{"formula": "monoclinic BaBiO4Sb", "sg": "C2/m", "xc": "HSE06+D3(BJ)", "remark": "doubtful: it includes the strain energy of another functional's geometry", "mixing energy relative to BaBi2O4 and BaSb2O4 in the C2/m structure [meV per atom]": -3.945}